- M-type LuTaO4 [C2/c]: r2SCAN average Lu Bader charge 2.28 e, average Ta Bader charge 2.96 e, average O Bader charge -1.31 e
- FrNbO3 [P-1]: r2SCAN average Fr Bader charge 0.90 e, average Nb Bader charge 2.79 e, average O Bader charge -1.23 e